Computed values

Task: estimate the SCAN+rVV10 result for Ni3Fe(0001) surface in P63/mmc (8.0 Å film).
Answer: net magnetic moment 1.3 μB/atom

Q: What does r2SCAN give for rhombohedral vanadium(III) oxide(10-11) surface (6.0 Å film)?
A: The net magnetic moment is 0.8 μB/atom.